Task: estimate the r²SCAN with a full core hole result for the O atom (of those within 4 Å) whose 1s level changes most at an O vacancy (charge +2) in a-InGaZnO4 obtained at a quenching rate of 270 K ps⁻¹ (remark: such values missed their lab check; a learned potential made the glass; some sites aren't minima in HSE06; some sites include a lasting rearrangement of the glass).
Answer: O K-edge XANES onset energy shift with respect to the same atom in the defect-free host, 16-site average -0.28 eV, ΔE_onset (O K-edge XAS, same atom with defect minus without, min over 16 sites) -1.40 eV, edge-onset shift ΔE in the O K-edge absorption spectrum versus the same atom in the defect-free host, highest of 16 sites 0.70 eV, standard deviation (1σ) of the O K-edge absorption onset shift over 16 sites 0.62 eV, O K-edge onset shift relative to the same atom without the defect, averaged over the 3 sites bonded to 1 In and 2 Ga -0.33 eV and shift of the onset of the O K-edge absorption (relative to the same atom without the defect, mean over the 4 sites where it's bonded to 1 In, 1 Ga and 2 Zn) -0.08 eV